DFT results

Task: estimate the r2SCAN result for Lu$_2$InSe in R$\bar{3}$m, no. 166.
Answer: formation energy -1.14 eV per atom

Q: What does WC give for RbSnP in R3m, no. 160?
A: The formation energy is -0.38 eV per atom.